Calculations on Al₃As₂Sb (space group #119) ((001) in-plane biaxial strain of -1%) with DFT (PBE) yield an E(ε) − E(0) of 1.547 meV atom⁻¹ and a direction-averaged in-plane stress σip (positive for tension) of -0.982 GPa.
With MACE-MPA-0 (machine-learned potential), we obtain for PdPt₃Ge₂Si₂ (space group #6) ((001) in-plane biaxial strain of -2.4%) an E(ε) − E(0) of 11.91 meV atom⁻¹ and a direction-averaged in-plane stress σip (positive for tension) of -5.107 GPa.
With DFT-LDA, we obtain for a sheet of ZrS2 (+1.5% biaxial strain in its plane) an E(ε) − E(0) of 4.218 meV atom⁻¹ and an average in-plane stress (tensile positive) of 1.369 N/m.
Calculations on ZnGa₂Se₄ (space group #40) (+1% biaxial strain in (001), no Poisson relaxation) with DFT (PBEsol) yield an E(ε) − E(0) of 0.886 meV atom⁻¹ and a direction-averaged in-plane stress σip (positive for tension) of 0.875 GPa.
With DFT (PBE), we obtain for Sn3PtS8 (space group R-3m) (+0.8% biaxial strain in the (0001) plane) an E(ε) − E(0) of 0.627 meV atom⁻¹ and a direction-averaged in-plane stress σip (positive for tension) of 0.662 GPa.
With DFT (PBE), we obtain for CuAu-ordered Ga2PAs (space group P-4m2) (+1% biaxial strain in the (001) plane, other dimensions held) an E(ε) − E(0) of 1.910 meV atom⁻¹ and a direction-averaged in-plane stress σip (positive for tension) of 1.515 GPa.
Calculations on PbGeO₃ (space group #8) (+2% uniaxial deformation along [100]) with DFT-LDA yield an E(ε) − E(0) of 0.331 meV atom⁻¹ and a tension-positive uniaxial stress of 0.827 GPa.
Calculations on an isolated sheet of Ge₂NCl (+2% equibiaxial in-plane strain) with DFT (PBE) yield an E(ε) − E(0) of 1.612 meV atom⁻¹ and an average in-plane stress (tensile positive) of 0.763 N/m.
Calculations on L10 TiRh ((001) in-plane biaxial strain of +1.2%) with r2SCAN meta-GGA (remark: doubtful) yield an E(ε) − E(0) of 2.568 meV atom⁻¹.
With PET-OMat-S (machine-learned potential), we obtain for YSc₂InN₄ (space group #119) (-1% uniaxial deformation along [110]) an E(ε) − E(0) of 1.117 meV atom⁻¹ and a tension-positive uniaxial stress of -2.841 GPa.
With PET-OMAD-S (machine-learned potential), we obtain for MgCdF₄ (space group #65) (+3% biaxial strain in (010), no Poisson relaxation) an E(ε) − E(0) of 17.38 meV atom⁻¹ and a direction-averaged in-plane stress σip (positive for tension) of 6.550 GPa.
Calculations on Ba₂ZrTiO₆ (space group #123) (+2% uniaxial deformation along [001]) with PET-OMAD-S (machine-learned potential) yield an E(ε) − E(0) of 4.073 meV atom⁻¹ and a tension-positive uniaxial stress of 4.696 GPa.
With PBE+D3, we obtain for trigonal Te (space group #152) ((0001) in-plane biaxial strain of -2.4%) an E(ε) − E(0) of 6.272 meV atom⁻¹ and a direction-averaged in-plane stress σip (positive for tension) of -1.292 GPa.
With CHGNet 0.3.0 (machine-learned potential), we obtain for Mn6O (space group P-31m) (+0.5% uniaxial strain along [0001]) (remark: doubtful: it relaxed to a cell whose proportions differ from the given one's by over 8%) an E(ε) − E(0) of 0.196 meV atom⁻¹ and a tension-positive uniaxial stress of 1.179 GPa.
Calculations on MoReS₂Te₂ (space group #44) ((001) in-plane biaxial strain of +3%) with PET-OMAD-S (machine-learned potential) yield an E(ε) − E(0) of 9.364 meV atom⁻¹ and a direction-averaged in-plane stress σip (positive for tension) of 2.109 GPa.
With PET-OMat-S (machine-learned potential), we obtain for Ba2TiSnO6 (space group P4/mmm) (-1% biaxial strain in the (110) plane) an E(ε) − E(0) of 2.779 meV atom⁻¹ and a direction-averaged in-plane stress σip (positive for tension) of -3.262 GPa.
With PET-MAD-S 1.6 (machine-learned potential), we obtain for AuBiNb₂O₆ (space group #25) (-4.5% biaxial strain in (100), no Poisson relaxation) an E(ε) − E(0) of 36.93 meV atom⁻¹ and a direction-averaged in-plane stress σip (positive for tension) of -11.15 GPa.
With PBE+D3(BJ), we obtain for Bi₃SbTe₆ (space group #6) ((001) in-plane biaxial strain of +1.5%) an E(ε) − E(0) of 2.890 meV atom⁻¹ and a direction-averaged in-plane stress σip (positive for tension) of 0.919 GPa.
Calculations on HfZrTi2Ge4Si4 (space group C222) (+1.5% uniaxial strain along [010]) with CHGNet 0.3.0 (machine-learned potential) yield an E(ε) − E(0) of 1.356 meV atom⁻¹ and a tension-positive uniaxial stress of 1.721 GPa.
Calculations on SnGe₉Si₆ (space group #156) (+1% uniaxial deformation along [0001]) with DFT (PBE) yield an E(ε) − E(0) of 0.914 meV atom⁻¹ and a tension-positive uniaxial stress of 1.270 GPa.
With r2SCAN meta-GGA, we obtain for a sheet of C (+1.6% biaxial strain in its plane) an E(ε) − E(0) of 16.94 meV atom⁻¹ and an average in-plane stress (tensile positive) of 6.369 N/m.
With PET-OMAD-S+D3(BJ) (machine-learned potential), we obtain for rutile MgF2 (space group P42/mnm) (-2.4% biaxial strain in the (001) plane) an E(ε) − E(0) of 7.769 meV atom⁻¹ and a direction-averaged in-plane stress σip (positive for tension) of -4.941 GPa.
With PET-OMAD-S (machine-learned potential), we obtain for an isolated sheet of SnPtS₄ (uniaxial ε = +2% along the shortest lattice translation) an E(ε) − E(0) of 3.143 meV atom⁻¹ and a uniaxial stress as force per unit width (positive for tension) of 1.338 N/m.
With DFT (PBE), we obtain for LuSi₂TaO₈ (space group #82) ((001) in-plane biaxial strain of +2.4%) an E(ε) − E(0) of 15.72 meV atom⁻¹ and a direction-averaged in-plane stress σip (positive for tension) of 10.53 GPa.